Computed values

crystal; theory; remark; barrier height ΦBn [eV]; barrier height ΦBp [eV]
PdSb2 in contact with SiGe(110); r2SCAN with HSE06 band edges; this method failed its lab check; 0.83; 0.20